Calculated properties

monoclinic HfO2, rhodium replacing hafnium, total spin moment of 2 μB in the +1 charge state and 1 μB in the 0 charge state / hybrid DFT (HSE06) (remark: the spin is unsure; such values missed their lab check) / emission FWHM at 0 K for electron capture in charge state +1 0.48 eV
the gas-phase ligand exchange Cu(iPr-amd) + Zn(C2H5)2 → Cu(C2H5) + Zn(iPr-amd)(C2H5), iPr-amd: N,N'-diisopropylacetamidinate / ωB97M-V//ωB97X-D3(BJ) (remark: not checked against measurements) / ΔHr(T = 298 K) -28.7 kJ/mol / molar Gibbs energy change on reaction at 100 °C and a pressure of 1 bar -23.9 kJ/mol / molar Gibbs energy change on reaction at 200 °C and a pressure of 1 bar -22.4 kJ/mol / molar Gibbs energy change on reaction at 300 °C and a pressure of 1 bar -20.9 kJ/mol / molar Gibbs energy change on reaction at 400 °C and a pressure of 1 bar -19.4 kJ/mol
amorphous InGaZnO4 with 6.9 OH per nm², reaction O-AlMe2* + H2O → O-AlMe(OH)* + CH4 (co-reactant's ligand exchange; following O-H* + AlMe3 → O-AlMe2* + CH4; the grafted Al is bonded to one O and one OH of the surface), 1.16 nm² cell / HSE06-D3(BJ)//r²SCAN+rVV10 (remark: r2SCAN+rVV10 missed its lab check on barriers; one patch of a glass that a learned potential made; other bonds change too; the barrier may be largely the molecule's release from another site) / Ea (relative to the adsorbed state) 0.91 eV / apparent activation energy (TS relative to the separated reactants) 0.14 eV / reverse reaction barrier relative to the adsorbed product state 0.93 eV
gas-phase negative ion formation via e⁻ + SrBr2 → SrBr + Br⁻ / CCSD(T)//ωB97X-D3(BJ) (remark: not checked against measurements) / thermodynamic energy threshold E_thr at 0 K 1.02 eV
amorphous oxide of In and Ga in the atomic ratio 1:2, O atom (bonded to 1 In and 2 Ga at 1.81 to 2.05 Å), defect-free, melt-quenched sample 1 / HSE06 on r²SCAN geometries (remark: such values missed their lab check; a learned potential made the glass) / ¹⁷O QCC (C_Q) 5.72 MHz
a-MoO3 with 4.1 OH/nm² (Mo native oxide model), reaction O-H* + MoO2Cl2 → O-MoO2Cl* + HCl at a full inhibitor layer of (dimethylamino)trimethylsilane (bound by SiMe3(NMe2) + H* → SiC3H9* + C2H7N; 2.7 per nm²), in-plane cell area 1.46 nm², pressure of the gas 10 Pa / transition-state theory on rev-vdW-DF2//r²SCAN+rVV10 (remark: not checked against measurements; a surface atom is drawn up, over an unknown barrier; from a constrained structure, not a true saddle; one patch of a glass that a learned potential made; the products lie above the transition state; with estimated vibrations) / Arrhenius activation energy Ea with the adsorbed state as initial state, T = 400 °C 0.29 eV / log10 of the rate constant from the adsorbed state in s⁻¹ at 400 °C 11.0 / log10 of the probability of reaction per gas-surface collision at 400 °C -5.2
Rh2Sb (Pnma), r2SCAN structure, axes b < a < c / LAK + Boltzmann transport with a constant relaxation time (remark: the same calculation in r2SCAN missed its lab check on Hall coefficients for a constant mean free path) / ordinary RH at 295 K (H ∥ a, low-field limit, negative if electron-like) 1.75 ×10⁻¹⁰ m³/C / weak-field ordinary Hall coefficient at 295 K with the magnetic field along the b axis 6.01 ×10⁻¹⁰ m³/C / initial slope dρ_H/dB of the ordinary Hall resistivity at 295 K for B ∥ c (negative if electron-like) 2.94 ×10⁻¹⁰ m³/C / direction-averaged ordinary low-field Hall coefficient RH at 295 K (negative for electrons) 3.57 ×10⁻¹⁰ m³/C
S substituting for Rh at the Σ5 (310)[001] symmetric tilt grain boundary in CsCl-type RhAl, one solute atom per 0.84 nm² / RPBE (remark: not checked against measurements) / Rice-Wang ΔW_sep per solute, most favorable free-surface site on either side of the fracture (< 0 embrittling) -2.60 eV
m-ZrO2, chlorine replacing oxygen, charge 0, spin 1/2, on the O site with 3 Zr at a mean 2.09 Å, about C1 symmetry, nucleus: Zr with 6 O at 2.10 to 2.27 Å and 1 Cl at 2.44 Å, with the most spin / PBEsol on HSE06 geometries (remark: not checked against measurements) / ⁹¹Zr quadrupole coupling constant CQ -21.2 MHz
Ir(cyclo[CCHCHCHCH])(cod) adsorbed on Ir(211), cod: 1,5-cyclooctadiene / rev-vdW-DF2 (remark: some starts fell apart, so it may be short-lived) / sum of net atomic Bader charges over the adsorbate -0.17 e / ΔΦ_ads at an area of 1.82 nm² per adsorbate -0.91 eV / highest unscaled harmonic adsorbate frequency ω_max 3105 1/cm
a single Ru adatom on Cu(111) with Ge in a quarter of its top layer / transition-state theory on RPBE with r²SCAN+rVV10's prefactor (remark: not checked against measurements; functionals disagree on its spin; the added element's arrangement is assumed; the prefactor is assumed, and may be tenfold off) / exchange frequency per pathway with a surface atom at 25 °C 4.6e+08 s⁻¹ / exchange frequency per pathway with a surface atom at 100 °C 2.6e+09 s⁻¹ / exchange frequency per pathway with a surface atom at 250 °C 1.9e+10 s⁻¹ / exchange frequency per pathway with a surface atom at 400 °C 5.9e+10 s⁻¹
gaseous GaHMe2, name: hydridodimethylgallium / B2GP-PLYP-D3(BJ)//ωB97X-D3(BJ) (remark: not checked against measurements; the ion is at best metastable) / AEA -0.10 eV / anion VDE 0.61 eV
GaN (P63mc) at a doping level of 2.7×10²¹ cm⁻³ (6.25% substitution of N by Si), periodic dopants in the neutral charge state, lattice vectors of the r2SCAN-relaxed undoped host, spin-orbit effects omitted / LAK on r²SCAN geometries (remark: not checked against measurements; the valence band edge is ill-defined) / calculated mean energy of the majority-spin Si p level in the gap (above the valence band edge) 1.25 eV / calculated bottom of the majority-spin Si p level in the gap (above the valence band edge) 0.94 eV / calculated top of the majority-spin Si p level in the gap (above the valence band edge) 1.74 eV / occupancy of the majority-spin Si p level in the band gap 80 % / share on Si of the majority-spin Si p level in the gap 26 %
amorphous 4:2:3 indium-gallium-zinc oxide, In atom (neighbours O at 2.10, 2.13, 2.14, 2.28 and 2.37 Å; H at 1.91 Å; nearest metal Ga at 3.04 Å; 1.91 Å from the defect) at an O vacancy holding one H (charge -1; as H on metal; the missing O was bonded to 3 In and 1 Zn; nearest metals In at 2.2 Å, In at 2.2 Å, Zn at 2.3 Å, In at 2.3 Å and Ga at 3.2 Å) / r²SCAN ΔSCF (remark: not checked against measurements; a learned potential made the glass; it may ionize in a larger cell; metals trap two of the electrons, and in HSE06 such forms are almost never as stable as charge +1; without the cell's charged background, about 0.2 eV higher per unit of positive charge) / In 3d XPS binding energy shift vs. the mean over In atoms in the defect-free film 0.19 eV
bare alpha-Al2O3 (0001), C atom (in C3H9Si; bonded to 3 H and Si; one of 3 alike) of the adsorbed product of the step SiMe3(NMe2) → SiMe3* + NMe2*, adsorbate coverage of 0.73 per nm² / HSE06 ΔSCF on r²SCAN+rVV10 geometries (remark: its lab check passed, but had no case like this; the product may have lower forms) / C 1s XPS binding energy referred to the vacuum level of the surface before adsorption and calibrated to a single measured peak 288.17 eV
dehydrated amorphous SiO2 with strained, exposed Si sites and 1.4 free OH/nm², C atom (bonded to 3 H and Si; one of 3 alike) of intact adsorbed SiHMe3, adsorbate coverage of 0.69 per nm² / r²SCAN+rVV10 (remark: one small patch, and a learned potential made the glass; the surface is metastable, as it has a lower form; at best metastable, as a reacted form is lower) / bond length d(C-H) 1.09 Å / bond length d(C-Si) 1.85 Å / vertical position with respect to the top non-H surface atom prior to adsorption 1.0 Å